DFT results

When hole transport in tetragonal BiAgCaF6 in P4_2nm is calculated with r2SCAN+SOC (remark: The holes are so heavy that they may hop rather than move in bands, which the calculation assumes), the Seebeck coefficient α for a doping density of 1e+18/cm³ at 600 K is 820 μV/K, the Seebeck coefficient α for a doping density of 1e+19/cm³ at 600 K is 621 μV/K, the Seebeck coefficient α for a doping density of 1e+20/cm³ at 600 K is 422 μV/K and the Seebeck coefficient α for a doping density of 1e+21/cm³ at 600 K is 220 μV/K.
We ran HSE06+SOC on negative charge carriers (e⁻) in monoclinic TiPb4O6 in Cc and found that its Seebeck coefficient α for a doping density of 1e+18/cm³ at 600 K is -638 μV/K, its Seebeck coefficient α for a doping density of 1e+19/cm³ at 600 K is -440 μV/K, its Seebeck coefficient α for a doping density of 1e+20/cm³ at 600 K is -244 μV/K and its Seebeck coefficient α for a doping density of 1e+21/cm³ at 600 K is -64 μV/K.
When hole transport in monoclinic Ti2CeO6 in C2/c is calculated with r2SCAN+SOC, the Seebeck coefficient α for a doping density of 1e+18/cm³ at 600 K is 813 μV/K, the Seebeck coefficient α for a doping density of 1e+19/cm³ at 600 K is 615 μV/K, the Seebeck coefficient α for a doping density of 1e+20/cm³ at 600 K is 417 μV/K and the Seebeck coefficient α for a doping density of 1e+21/cm³ at 600 K is 224 μV/K.
We ran r2SCAN+SOC on negative charge carriers (e⁻) in rhombohedral Bi2SrO4 in R-3m and found that its Seebeck coefficient α for a doping density of 1e+18/cm³ at 600 K is -764 μV/K, its Seebeck coefficient α for a doping density of 1e+19/cm³ at 600 K is -566 μV/K, its Seebeck coefficient α for a doping density of 1e+20/cm³ at 600 K is -367 μV/K and its Seebeck coefficient α for a doping density of 1e+21/cm³ at 600 K is -169 μV/K.
When negative charge carriers (e⁻) in orthorhombic Hg2AgBS4 in Pmn2_1 is calculated with HSE06+SOC, the Seebeck coefficient α for a doping density of 1e+18/cm³ at 600 K is -359 μV/K, the Seebeck coefficient α for a doping density of 1e+19/cm³ at 600 K is -175 μV/K and the Seebeck coefficient α for a doping density of 1e+20/cm³ at 600 K is -56 μV/K.
When negative charge carriers (e⁻) in rhombohedral InZnAsSe in R3m is calculated with r2SCAN+SOC (remark: The undoped crystal's own electrons and holes change the coefficient by 10 μV/K or more up to 10¹⁸ per cm³ at 900 K, and the second set's often at heavier doping and lower temperature too. Those values hang on the gap, and on giving electrons and holes the same relaxation time. r2SCAN usually makes a gap too narrow. HSE06 gives these bands a gap of 0.90 eV), the Seebeck coefficient α for a doping density of 1e+18/cm³ at 600 K is -257 μV/K and the Seebeck coefficient α for a doping density of 1e+19/cm³ at 600 K is -105 μV/K.
When negative charge carriers (e⁻) in cubic strontium pyrotantalate in Fd-3m is calculated with HSE06+SOC, the Seebeck coefficient α for a doping density of 1e+18/cm³ at 600 K is -661 μV/K, the Seebeck coefficient α for a doping density of 1e+19/cm³ at 600 K is -463 μV/K, the Seebeck coefficient α for a doping density of 1e+20/cm³ at 600 K is -272 μV/K and the Seebeck coefficient α for a doping density of 1e+21/cm³ at 600 K is -114 μV/K.
When hole transport in triclinic triarsenic acid in P-1 is calculated with HSE06+SOC (remark: The holes are so heavy that they may hop rather than move in bands, which the calculation assumes), the Seebeck coefficient α for a doping density of 1e+18/cm³ at 600 K is 817 μV/K, the Seebeck coefficient α for a doping density of 1e+19/cm³ at 600 K is 619 μV/K, the Seebeck coefficient α for a doping density of 1e+20/cm³ at 600 K is 421 μV/K and the Seebeck coefficient α for a doping density of 1e+21/cm³ at 600 K is 224 μV/K.